First-principles data

| Formula | Symmetry | Case | Functional | Result |
|---|---|---|---|---|
| MnFeAl₄ | P4/mmm | - | SOGGA | volume 13 Å³/atom |
| LaPdGe₂Si | I4mm | - | OFR2 | volume 19 Å³/atom |
| Sr4As2ClBr | P2/m | -1% biaxial strain in the (100) plane | PET-MAD-S 1.6 (machine-learned potential) | volume 32 Å³/atom |
| MnHfBr₆ | R3̄ | same cell size and shape as MnPtBr₆ | PBEsol+DMFT | calculated band gap 2.8 eV |